Calculated properties

Ca3MgCdO5 [Cm] by HSE06 -> theoretical minimum direct band gap 4.51 eV
Al13Zr5Ge2 [I4/m] by r²SCAN -> bulk elastic modulus 111 GPa
PdRh2Mg5(0 0 1) [P4mm] by RPBE -> CO adsorption energy (RPBE) -0.53 eV
CsPaS3 [Pm-3m] by HSE06 -> theoretical Eg 2.09 eV
TaSi2 [I4/mmm], interstitial H (H_i) by r²SCAN -> binding energy of a single interstitial H atom -0.33 eV, lattice volume expansion due to a single hydrogen interstitial 2.5 Å3, change in total magnetization of the cell upon insertion of one H atom 0.00 μ_B
MgBa2Ge2 [P4/mbm] by r²SCANh -> density ρ 4.73 g/cm^3, energy relative to competing phases 208 meV atom⁻¹
Al4LiCsSb2Te4 [I-4m2], temperature: 300, doping: 20 by r²SCAN -> complexity factor (n-type, 10²⁰ carriers/cm³, 300 K) 1.1, thermoelectric power factor (PF) anisotropy ratio, best/worst axis, with electron doping optimized for the best axis (T = 300 K) 17.8, Fermi surface complexity factor at room temperature for a hole concentration of 10²⁰ cm⁻³ 1.8, thermoelectric power factor (PF) anisotropy ratio, best/worst axis, with hole doping optimised for the best axis (T = 300 K) 1000
ZnCs2GeS4 [C2] by r²SCAN -> magnetic moment per atom 0.00 μB/atom
Na3La(O2)3 [P1] by G0W0 with spin-orbit coupling -> theoretical Eg 6.44 eV
Cu2La2SrO6 [I4/mmm], native O interstitial (O_i) by r²SCAN -> binding energy of a single interstitial O atom 0.90 eV, lattice volume expansion due to a single oxygen interstitial 6.5 Å3, change in total magnetization of the cell upon insertion of one O atom 0.00 μ_B, absolute value of the volume change upon addition of a single oxygen atom 6.5 Å3
Sb3AtI9Br5Cl18 [P1] by rev-vdW-DF2 -> ΔEf -0.45 eV per atom
Fe9LaSi4(1 1 4) [I4/mcm] by r²SCAN -> surface energy 1.92 J/m²